LDA on r2SCAN+rVV10 geometries gives a freestanding ZrO2 membrane with (211) faces and 5 cation layers, derived from the antipolar orthorhombic Pbca polymorph (indexing cell: 10.1 × 5.3 × 5.1 Å, in-plane lattice: relaxed, reference area: as cut, surfaces: bare) (remark: not checked against measurements) a surface energy (mean of both faces) of 1.32 J/m², an energy relative to the bulk monoclinic (P21/c) phase of 402.8 meV per cation, an energy of the crystal that it was cut from relative to the bulk monoclinic (P21/c) phase of 26.4 meV per cation and a magnitude of the difference between its faces' vacuum levels of 0.00 eV.

r2SCAN+rVV10 gives a freestanding Hf0.5Zr0.5O2 membrane with (001) faces and 6 cation layers, derived from the antipolar orthorhombic Pbca polymorph (indexing cell: 10.0 × 5.2 × 5.1 Å, cation order: alternating Hf/Zr planes, biaxial strain: -3%, adsorbates: none) (remark: not checked against measurements) a surface energy (mean of both faces, relative to the equally strained crystal) of 2.12 J/m², an energy relative to the bulk monoclinic (P21/c) phase without strain of 664.9 meV per cation, an energy of the equally strained crystal that it was cut from relative to the bulk monoclinic (P21/c) phase without strain of 119.2 meV per cation and a magnitude of the difference between its faces' vacuum levels of 0.00 eV.

r2SCAN on r2SCAN+rVV10 geometries gives a Pca2_1 HfO2 (010) slab in vacuum (4 cation layers) (polar axis [001], no adsorbates) (remark: not checked against measurements; it may have no barrier to the lower form; only metastable) a surface energy (mean of both faces) of 2.06 J/m², an energy relative to the bulk monoclinic (P21/c) phase of 909.8 meV per cation and a magnitude of the difference between its faces' vacuum levels of 0.00 eV.